Relaxed structures from a DFT study of the etch step *InF2 + F2(g) → *InF2-F + F (on 1 As and 1 In) (F2 splitting its F-F bond; once the site has reacted with 2 F2) on bare InAs(110)

They can include metastable forms and reference structures, such as a clean host or a free molecule. Learned potentials proposed many of the starting structures, and made any amorphous part.

A slab (As30F6In30), relaxed in r2SCAN+rVV10 with the first 24 atoms held:
66
Lattice="12.9027 0 0 0 12.1648 0 0 0 25" pbc="T T F"
As 2.15 1.718 6.001
As 6.451 1.719 6
As 10.752 1.718 6.001
As 2.151 7.801 6
As 6.451 7.801 6
As 10.752 7.801 6
In 0 0.429 6.724
In 4.301 0.43 6.723
In 8.601 0.43 6.723
In 0 6.512 6.723
In 4.301 6.512 6.723
In 8.602 6.512 6.723
In 2.15 3.001 8.326
In 6.451 3 8.326
In 10.753 3.001 8.326
In 2.151 9.083 8.326
In 6.451 9.083 8.326
In 10.752 9.083 8.326
As 0 4.536 8.421
As 4.301 4.535 8.42
As 8.602 4.535 8.42
As 0 10.617 8.421
As 4.301 10.618 8.421
As 8.602 10.618 8.421
As 2.153 1.492 10.515
As 6.457 1.506 10.517
In 4.238 6.141 10.53
In 8.642 6.098 10.548
As 6.453 7.599 10.538
As 10.768 1.554 10.582
In 0.003 6.03 10.608
As 10.788 7.625 10.551
As 2.103 7.681 10.591
In 4.308 12.124 10.62
In 12.889 12.131 10.579
In 8.648 12.156 10.564
In 6.365 3.296 12.436
As 8.614 10.566 12.637
In 2.13 2.942 12.71
As 4.163 4.637 12.689
As 8.635 4.561 12.693
As 0.008 10.611 12.734
As 12.859 4.455 12.761
In 6.464 9.024 12.778
In 10.769 9.049 12.797
As 4.359 10.639 12.813
In 10.695 2.896 12.891
In 2.187 9.094 12.881
In 0.007 6.478 14.417
In 8.585 6.514 14.424
In 12.759 0.366 14.5
As 6.479 1.753 14.546
In 4.292 6.546 14.484
In 8.58 0.12 14.591
As 2.327 1.274 14.796
As 6.46 7.813 15.143
As 10.757 7.777 15.123
In 4.955 11.838 15.111
As 2.114 7.796 15.184
As 10.64 1.631 15.265
F 7.017 11.124 15.589
F 6.692 2.865 15.908
F 2.103 2.534 16.034
F 4.133 11.12 16.741
F 4.296 8.966 17.501
F 4.352 7.617 17.953

A slab (As30F6In30), relaxed in r2SCAN+rVV10 with the first 24 atoms held:
66
Lattice="12.9027 0 0 0 12.1648 0 0 0 25" pbc="T T F"
As 2.15 1.718 6.001
As 6.451 1.719 6
As 10.752 1.718 6.001
As 2.151 7.801 6
As 6.451 7.801 6
As 10.752 7.801 6
In 0 0.429 6.724
In 4.301 0.43 6.723
In 8.601 0.43 6.723
In 0 6.512 6.723
In 4.301 6.512 6.723
In 8.602 6.512 6.723
In 2.15 3.001 8.326
In 6.451 3 8.326
In 10.753 3.001 8.326
In 2.151 9.083 8.326
In 6.451 9.083 8.326
In 10.752 9.083 8.326
As 0 4.536 8.421
As 4.301 4.535 8.42
As 8.602 4.535 8.42
As 0 10.617 8.421
As 4.301 10.618 8.421
As 8.602 10.618 8.421
As 2.154 1.493 10.514
As 6.46 1.505 10.516
In 4.239 6.142 10.529
In 8.644 6.096 10.549
As 6.455 7.598 10.537
As 10.77 1.553 10.582
In 0.004 6.031 10.608
As 10.788 7.625 10.551
As 2.104 7.682 10.593
In 4.309 12.127 10.618
In 12.892 12.13 10.581
In 8.65 12.155 10.566
In 6.365 3.295 12.436
As 8.615 10.565 12.639
In 2.13 2.942 12.711
As 4.164 4.637 12.688
As 8.636 4.56 12.694
As 0.011 10.609 12.735
As 12.86 4.457 12.762
In 6.465 9.023 12.774
In 10.771 9.049 12.798
As 4.363 10.639 12.807
In 10.697 2.895 12.891
In 2.192 9.095 12.885
In 0.013 6.478 14.421
In 8.585 6.515 14.423
In 12.76 0.365 14.501
As 6.473 1.749 14.546
In 4.296 6.543 14.482
In 8.579 0.122 14.591
As 2.328 1.274 14.795
As 6.461 7.816 15.14
As 10.76 7.775 15.122
In 4.955 11.829 15.108
As 2.122 7.797 15.189
As 10.641 1.631 15.267
F 7.016 11.124 15.595
F 6.682 2.86 15.909
F 2.1 2.535 16.032
F 4.11 11.073 16.71
F 4.347 8.956 17.546
F 4.493 7.625 18.028

A slab (As30F6In30), relaxed in r2SCAN+rVV10 with the first 24 atoms held:
66
Lattice="12.9027 0 0 0 12.1648 0 0 0 25" pbc="T T F"
As 2.15 1.718 6.001
As 6.451 1.719 6
As 10.752 1.718 6.001
As 2.151 7.801 6
As 6.451 7.801 6
As 10.752 7.801 6
In 0 0.429 6.724
In 4.301 0.43 6.723
In 8.601 0.43 6.723
In 0 6.512 6.723
In 4.301 6.512 6.723
In 8.602 6.512 6.723
In 2.15 3.001 8.326
In 6.451 3 8.326
In 10.753 3.001 8.326
In 2.151 9.083 8.326
In 6.451 9.083 8.326
In 10.752 9.083 8.326
As 0 4.536 8.421
As 4.301 4.535 8.42
As 8.602 4.535 8.42
As 0 10.617 8.421
As 4.301 10.618 8.421
As 8.602 10.618 8.421
As 2.152 1.49 10.511
As 6.46 1.505 10.513
In 4.236 6.143 10.527
As 6.452 7.599 10.54
As 10.767 1.555 10.585
In 0.006 6.032 10.608
In 8.641 6.096 10.551
As 10.788 7.623 10.551
As 2.103 7.686 10.596
In 4.309 12.127 10.615
In 12.889 12.129 10.581
In 8.65 12.154 10.566
In 6.364 3.294 12.432
As 8.612 10.562 12.639
In 2.124 2.929 12.712
As 4.158 4.626 12.676
As 8.629 4.567 12.703
As 0.008 10.61 12.737
As 12.862 4.458 12.761
In 6.45 9.033 12.773
In 10.769 9.047 12.797
As 4.358 10.66 12.812
In 10.695 2.905 12.89
In 2.196 9.106 12.887
In 0.011 6.478 14.422
In 8.572 6.526 14.432
In 12.768 0.374 14.496
As 6.477 1.732 14.531
In 4.286 6.538 14.458
In 8.597 0.121 14.589
As 2.327 1.291 14.816
As 6.437 7.82 15.143
As 10.756 7.776 15.124
In 4.988 11.808 15.137
As 2.124 7.796 15.188
As 10.647 1.638 15.263
F 7.064 11.135 15.628
F 6.668 2.829 15.918
F 2.058 2.579 16.021
F 4.139 10.898 16.639
F 4.756 1.754 17.386
F 3.72 1.291 18.21

A slab (As30F6In30), relaxed in r2SCAN+rVV10 with the first 24 atoms held:
66
Lattice="12.9027 0 0 0 12.1648 0 0 0 25" pbc="T T F"
As 2.15 1.718 6.001
As 6.451 1.719 6
As 10.752 1.718 6.001
As 2.151 7.801 6
As 6.451 7.801 6
As 10.752 7.801 6
In 0 0.429 6.724
In 4.301 0.43 6.723
In 8.601 0.43 6.723
In 0 6.512 6.723
In 4.301 6.512 6.723
In 8.602 6.512 6.723
In 2.15 3.001 8.326
In 6.451 3 8.326
In 10.753 3.001 8.326
In 2.151 9.083 8.326
In 6.451 9.083 8.326
In 10.752 9.083 8.326
As 0 4.536 8.421
As 4.301 4.535 8.42
As 8.602 4.535 8.42
As 0 10.617 8.421
As 4.301 10.618 8.421
As 8.602 10.618 8.421
As 2.159 1.496 10.519
As 6.451 1.515 10.528
In 4.216 6.143 10.539
In 8.651 6.136 10.512
As 6.438 7.604 10.55
As 10.807 7.627 10.538
As 10.783 1.518 10.559
In 0.014 6.024 10.608
As 2.098 7.698 10.602
In 0.01 12.108 10.586
In 4.304 12.124 10.632
In 8.646 12.155 10.574
In 6.292 3.463 12.291
As 8.673 4.526 12.59
As 8.603 10.506 12.621
In 2.141 2.917 12.738
As 12.861 4.422 12.74
As 0.001 10.586 12.733
As 4.102 4.725 12.764
In 6.42 9.003 12.815
In 10.779 9.005 12.806
In 10.718 2.849 12.853
In 2.209 9.109 12.906
As 4.364 10.694 12.871
As 6.931 2.053 14.431
In 0.005 6.431 14.4
In 8.615 6.413 14.372
In 12.794 0.37 14.466
In 4.297 6.683 14.597
In 8.699 12.141 14.616
As 2.334 1.257 14.826
As 10.751 7.71 15.108
As 2.043 7.81 15.21
As 6.573 7.774 15.166
F 5.454 1.524 15.252
As 10.663 1.605 15.259
In 4.761 11.337 15.433
F 6.92 11.328 15.587
F 7.387 3.199 15.662
F 4.359 9.404 15.841
F 2.026 2.519 16.039
F 4.214 12.148 17.116
